MS-PBEl predicts that laurionite-type BaHOCl has a calculated maximum bandgap in the neighbourhood of the Fermi energy of 5.722 eV and a calculated ε(lowest unoccupied) − ε(highest occupied) of 5.722 eV.
PBEsol predicts that Ga substituting for B (site 2 of 3) in KB3S5 (P1) (1 in 12) has a calculated maximum bandgap in the neighbourhood of the Fermi energy of 2.450 eV and a calculated ε(lowest unoccupied) − ε(highest occupied) of 2.450 eV.
PBEsol+U gives a neutral oxygen vacancy (Vac(O)) (site 3 of 3) in BaV₂O₆ (C2/m) (supercell size: 27 atoms) a calculated maximum bandgap in the neighbourhood of the Fermi energy of 2.159 eV and a calculated ε(lowest unoccupied) − ε(highest occupied) of 0.689 eV.
HSE06+D3(BJ) gives TiCl₃ (C2/c) (remark: doubtful) a calculated maximum bandgap in the neighbourhood of the Fermi energy of 1.941 eV.
LDA predicts that Cs₂LiBi (Cmcm) has a calculated maximum bandgap in the neighbourhood of the Fermi energy of 0.372 eV and a calculated ε(lowest unoccupied) − ε(highest occupied) of 0.372 eV.
r2SCAN0 gives phosphorus replacing oxygen (P(O)) (site 1 of 4) in vesignieite (BaH₂Cu₃V₂O₁₀) (C2/m) (1 out of 20) (remark: not the ground state; doubtful) a calculated maximum bandgap in the neighbourhood of the Fermi energy of 2.373 eV, a calculated ε(lowest unoccupied) − ε(highest occupied) of 2.373 eV, a total spin moment per cell of 3 μB and a largest local magnetic moment (spin contribution) of 0.802 μB.
HSE06 gives Al₄PAsSb₂ (I4̄) a calculated maximum bandgap in the neighbourhood of the Fermi energy of 1.770 eV and a calculated ε(lowest unoccupied) − ε(highest occupied) of 1.770 eV.
HSE06 gives Y3Sc4N7 (R-3m) a calculated maximum bandgap in the neighbourhood of the Fermi energy of 0.891 eV and a calculated ε(lowest unoccupied) − ε(highest occupied) of 0.891 eV.
PBEsol predicts that I substituting for Te in Ga2S2Te (I41md) (1 in 6) has a calculated maximum bandgap in the neighbourhood of the Fermi energy of 1.613 eV and a calculated ε(lowest unoccupied) − ε(highest occupied) of 0.000 eV.
HSE06 predicts that a neutral Cs vacancy in CsKS (P4/nmm) (24-atom cell) (remark: doubtful: the result may have an error that comes from the set-up or the analysis) has a calculated maximum bandgap in the neighbourhood of the Fermi energy of 3.259 eV.
PBEsol gives nickel replacing germanium (NiGe) in MgLa₂GeO₆ (R3̄) (1 out of 4) a calculated maximum bandgap in the neighbourhood of the Fermi energy of 2.420 eV and a calculated ε(lowest unoccupied) − ε(highest occupied) of 1.831 eV.
HSE06 predicts that a neutral potassium self-interstitial (Kᵢ) in KMnSbI₆ (P312) (supercell size: 27 atoms) (remark: doubtful: the moment doesn't fit the electron count, so bands are partly filled on this k-mesh) has a calculated maximum bandgap in the neighbourhood of the Fermi energy of 2.827 eV, a calculated ε(lowest unoccupied) − ε(highest occupied) of 0.000 eV, a total spin moment per cell of 14.75 μB and a largest local magnetic moment (spin contribution) of 4.641 μB.